formula & space group & case & functional & remark & phonon-limited resistivity at 300 K [μΩ cm] \\
\hline
ZrIr₂Cu & P4/mmm, tetragonal & - & DFT (PBEsol) & - & 19.9 \\
ZrHf₂B₆ & P6/mmm, hexagonal & - & DFT (PBEsol) & - & 4.8 \\
CoNi3Si8 & Cmmm & - & DFT (PBEsol) & - & 9.6 \\
BaCu₂AlS₄ & I4̄2m, tetragonal & - & DFT (PBEsol) & doubtful & 131.8 \\
Ti₂MoSi & Ama2, orthorhombic & - & r2SCAN meta-GGA & doubtful & 119.4 \\
IrCuIn₄ & P4/mmm, tetragonal & - & DFT (PBEsol) & - & 10.2 \\
IrZn₆ & Fm3̄m, cubic & - & r2SCAN meta-GGA & - & 35.6 \\
RuAl7 & Fmmm & - & DFT (PBEsol) & - & 17.5 \\
MgGa₂ & P6̄2m, hexagonal & - & DFT (PBEsol) & - & 16.0 \\
Ni₂CuSn & I4̄m2, tetragonal & - & r2SCAN meta-GGA & - & 8.7 \\
Ti₂CB & P3̄m1, trigonal & - & DFT (PBEsol) & - & 13.0 \\
ScGaAl & P6̄m2, hexagonal & - & DFT (PBEsol) & - & 20.3 \\
Nb₅W₂ & R3̄m, rhombohedral & - & r2SCAN meta-GGA & - & 15.0 \\
RhCu₇ & Fm3̄m, cubic & - & DFT (PBEsol) & - & 6.4 \\
Zr₃Hf₂AlC₂ & P3m1, trigonal & - & r2SCAN meta-GGA & - & 50.0 \\
Y2RuSi & Amm2 & - & DFT (PBEsol) & - & 51.7 \\
Cu₂AsTe & P6̄m2, hexagonal & - & r2SCAN meta-GGA & - & 19.7 \\
Ti₃V₃Al₂C₄ & P3̄m1, trigonal & same cell size and shape as Ti₃Ta₃Al₂C₄ & r2SCAN meta-GGA & - & 37.7 \\
TaZn₂ & I4/mmm, tetragonal & - & DFT (PBEsol) & - & 9.9 \\
BaPt₂Al₂ & I4/mmm, tetragonal & - & DFT (PBEsol) & - & 16.0 \\
Y2AgAl7 & P-4m2 & - & DFT (PBEsol) & - & 43.1 \\
WRu₂VC₄ & Pmm2, orthorhombic & - & r2SCAN meta-GGA & - & 16.1 \\
YPtInAl₄ & P4/mmm, tetragonal & - & r2SCAN meta-GGA & - & 17.9 \\
TaNi & P4/nmm, tetragonal & same cell size and shape as TaPd & DFT (PBEsol) & - & 24.3 \\
ZrNb₂Si₆ & C222, orthorhombic & - & DFT (PBEsol) & - & 15.9 \\
Mg₂Cd & C2/c, monoclinic & - & DFT (PBEsol) & - & 7.2 \\
Sr2GaSi & Amm2 & - & r2SCAN meta-GGA & doubtful & 73.6 \\
HfZrNbN₃ & P6̄m2, hexagonal & - & r2SCAN meta-GGA & - & 60.1 \\
TiZrW2N4 & Amm2 & - & DFT (PBEsol) & doubtful & 32.0 \\
CaPt₃Ga₄ & P4/mmm, tetragonal & - & DFT (PBEsol) & - & 17.0 \\
TiPdIrAu & I4̄m2, tetragonal & same cell size and shape as TiPdNiAu & r2SCAN meta-GGA & - & 14.1 \\
ScHfO & P4/nmm & - & DFT (PBEsol) & - & 46.3 \\